First-principles data

formula	symmetry	case	functional	remark	result
SiC	P63mc	P on C's site at the Si core of the basal 30° Shockley partial, 4H polytype, Burgers vector 1/3⟨1-100⟩, line along ⟨11-20⟩, glide plane (0001), core structure: glide set, with its core atoms paired along the line, one defect per 12.3 Å of line	HSE06 on r2SCAN geometries	the same calculation in r2SCAN missed its lab check in Si	binding energy to the dislocation (positive = attractive) at a Fermi level 0.72 eV above the VBM 0.97 eV; binding energy to the dislocation (positive = attractive) at a Fermi level 2.96 eV above the VBM 0.97 eV
capacitor at V = 0 (film: wurtzite Al0.86B0.14N (0001), both electrodes: NiSi2 (111) with Si termination)	-	8 cation planes, ordered alloy with zigzag minority-cation chains, fluorite NiSi2 in-plane strained to the film, abrupt interfaces and one domain	LDA on r2SCAN+rVV10 geometries	the same calculation in HSE06 missed its lab check; the electrode is strained by up to 5.8%; an electrode reconstructed	electron barrier Φ_e at the interface with negative bound polarization charge 1.84 eV; E_C − E_F at the interface that the polarisation points towards 2.43 eV; Φ_p (P pointing away from the interface) 2.77 eV; p-type SBH (polarization into the interface) 2.18 eV